Ca4BiAsO [I4mm], at 600 kelvin by r²SCAN => cubic forces at classical thermal displacements percent of harmonic 23, four phonon percent of heat carrying phonons scattering 12, tunnelling percent of conductivity 14
Zn3FeCr8S16 [R3m] by r²SCAN => rms displacement along one axis at 0 K (Zn) 0.045 Å, rms displacement along one axis at 0 K (Fe) 0.045 Å, rms displacement along one axis at 0 K (Cr) 0.041 Å, rms displacement along one axis at 0 K (S) 0.047 Å
La2NI3 [C2/m], at 600 kelvin by r²SCAN+rVV10 => median free path (heat carriers) 8.1 nm, median speed (heat carriers) 1.5 km/s, median lifetime (heat carriers) 5.1 ps
TbNiAl [P-62m] by r²SCAN => superconducting temperature at other mu star without 4f moments (0.10) 1.7 K, superconducting temperature at other mu star without 4f moments (0.16) 0.51 K